{"compound": "ScRhGaAl4", "space_group": "P4/mmm", "system": "In substituting for Al, 1 in 16", "method": "r²SCAN", "lattice parameter a [Å]": 4.208, "length of lattice vector c [Å]": 6.724, "doped-site bond distance d_avg, averaged over the 11 nearest neighbours [Å]": 2.890, "per-atom volume change ΔV/V_0 [%]": 1.570}
{"compound": "Ag₆GeSO₈", "space_group": "No. 141", "system": "Mo substituting for Ag (Mo_Ag) (5-fold site), 1 in every 12 substituted", "method": "r²SCAN+D3(BJ)-ATM", "calculated energy gap between occupied and unoccupied states [eV]": 0.000}
{"compound": "CuHg2GaTe4", "space_group": "I-42m", "system": "Ag substituting for Cu, 1 in 4", "method": "HSE", "remark": "doubtful: it includes the strain energy of another functional's geometry", "substitution energy E_sub [eV]": 0.1}
{"compound": "Ba₂HfOS₃", "space_group": "No. 71", "system": "As substituting for S (As_S) (next to 1 Hf), 1 in every 15 substituted", "method": "GGA-PBEsol", "calculated energy gap between occupied and unoccupied states [eV]": 0.366}